DFT results

| crystal | space group | functional | result | measured |
|---|---|---|---|---|
| VOF2 | I41, no. 80 | r2SCAN+U | atomic volume 18.0 Å³ per atom | - |
| triclinic CuWO4 | - | DFT (r2SCAN) | formation enthalpy -1.79 eV per atom | formation enthalpy -1105 kJ/mol (298 K) |
| CeNiAl4 | Cmcm, no. 63 | DFT (r2SCAN) | calculated density 4.80 g cm⁻³; energy above the convex hull of competing phases 1 meV/atom; cohesive energy E_c 4.39 eV per atom; DOS at the Fermi level 0.53 per eV per atom | - |
| GdCrTeO6 | P-31c, no. 163 | r2SCAN+U | magnetization M 0.00 μB/atom | - |
| K2AuRhCl6 | Fm-3m, no. 225 | hybrid DFT (HSE06) | theoretical VBM–CBM gap 0.99 eV | - |
| YZr4Pb3Se | Cmcm | DFT (r2SCAN) | bulk modulus B 100 GPa | - |
| V4Sb2H | I4/mmm, no. 139 | DFT (r2SCAN) | magnetization M 0.00 μB/atom | - |
| CeN | Fm-3m, no. 225 | the RPA on formation and cohesion (on PBE's orbitals) | ACFDT-RPA formation energy -1.65 eV per atom | formation enthalpy -331 kJ/mol (298 K) |
| TiIrP | F-43m, no. 216 | DFT (PBE) | magnetization M 0.00 μB/atom | - |
| ScAgGe | F-43m, no. 216 | r2SCAN+rVV10 | formation enthalpy -0.41 eV per atom | - |
| BaYAgTe3 | Cmcm, no. 63 | hybrid DFT (HSE06) | theoretical VBM–CBM gap 1.41 eV | - |
| LiGeBO3 | P-1, no. 2 | DFT (r2SCAN) | atomic volume 12.1 Å³ per atom | - |